## amorphous InGaZnO4 (cooled at 270 K/ps), O atom (bonded to 2 In and 2 Zn; to 2 In and 1 Zn without the defect; 3.38 Å from the defect) at an O vacancy (charge +2; the missing O was bonded to 1 In, 1 Ga and 2 Zn; nearest metals Ga at 2.2 Å, In at 2.4 Å, Zn at 2.7 Å, Zn at 2.9 Å and Ga at 3.3 Å)
HSE06 on r²SCAN geometries results
remark: such values missed their lab check; a learned potential made the glass
quadrupole coupling C_Q of ¹⁷O: 3.41 MHz